Computed values

Nb₂AlC MAX phase, Fe on the Al site (FeAl), 12.5% Fe | mBEEF | electronic density of states near the Fermi level (within about 0.4 eV): 0.390 states/eV per atom | degree of spin polarisation around EF: -0.04 % | largest on-site spin moment: 3.085 μ_B
SnPtS₂Se₂ (C2/m), two-dimensional crystal, 2 layers | mTASK (remark: doubtful) | theoretical Eg^dir: 2.008 eV
ordered AlAs₀.₂₅P₀.₂₅Sb₀.₅ (P2/m) | DFT-HSE06 | electronic density of states near the Fermi level (within about 0.4 eV): 0.302 states/eV per atom
ordered Ga₀.₄Al₀.₆N (R3m), neutral N vacancy defect (VN) (site 3 of 5), 40-atom cell | MVS (remark: doubtful) | M_tot per cell: 0.127 μ_B | largest on-site spin moment: 0.012 μ_B
ordered Ti₄Si₀.₅Ge₀.₅C₂S (Imm2) | DFT (LDA) (remark: doubtful: it includes the strain energy of another functional's geometry) | mixing energy relative to Ti₄SiC₂S and Ti₄GeC₂S in the P6̄m2 structure: 0.981 meV per atom
Ti12PtIn3 (P4/mmm), neutral In vacancy (site 2 of 2), 32-atom cell | r²SCAN+rVV10 | electronic density of states near the Fermi level (within about 0.4 eV): 1.367 states/eV per atom
CoAgCu₄ (P4mm), (110) face, 7.3 Å film | r²SCAN+rVV10 | magnetic moment: 0.31 μB/atom
ordered Mg₀.₃₇₅Zn₀.₆₂₅S₀.₈₇₅Se₀.₁₂₅ (P3m1), neutral Zn vacancy defect (VZn) (site 1 of 5), 48-atom cell | vdW-DF2 (remark: doubtful: the moment doesn't fit the electron count, so bands are partly filled on this k-mesh) | M_tot per cell: 1.561 μ_B | largest on-site spin moment: 0.227 μ_B